DFT results

With r²SCAN+SOC, we obtain for a neutral Hf vacancy (site 2 of 2) in TiHf2NbC4 (space group P2/m) (32-atom cell) an electronic density of states near the Fermi level (within about 0.4 eV) of 0.230 states/eV per atom.

With r²SCAN+rVV10, we obtain for neutral V_As (site 1 of 3) in ordered InP0.5As0.5 (space group No. 6) (24 atoms per supercell, pure elements as reference) (remark: doubtful: it includes the strain energy of another functional's geometry) a formation energy E_f of 2.8 eV.

With DFT (PBEsol), we obtain for the (11-20) facet of Pb2TaRuO6 (space group No. 148) (film thickness 11.3 Å) an electronic density of states near the Fermi level (within about 0.2 eV) of 0.358 states/eV per atom, a spin polarisation near the Fermi level of -79.92 % and a maximum local spin moment of 0.640 μ_B.

With DFT (PBEsol), we obtain for the (10-11) facet of Cu6Zn (space group No. 148) (film thickness 8.5 Å) a work function Φ of 4.4 eV.

With PBEsol+DMFT, we obtain for the (100) facet of SrIrCoSi2 (space group No. 119) (film thickness 4.0 Å) a highest long-lived on-site d-electron moment in the paramagnetic (PM) phase of 0.590 μ_B, a max. d-shell μ_inst of 1.445 μ_B and a m*/m_band of 1.628.

Calculations on neutral H_i in Zr5Ge4 (space group No. 193) (supercell size: 36 atoms) with r²SCAN+D3(BJ)-ATM yield an electronic density of states near the Fermi level (within about 0.4 eV) of 0.423 states/eV per atom.

Calculations on the (010) facet of YPdGa2 (space group No. 63) (film thickness 15.0 Å) with r²SCAN+D3(BJ) yield a surface energy of 1.5 J/m².

Calculations on the (001) facet of Nb2Ru (space group No. 139) (film thickness 9.6 Å) with r2SCAN meta-GGA yield a calculated energy gap of 0.0 eV.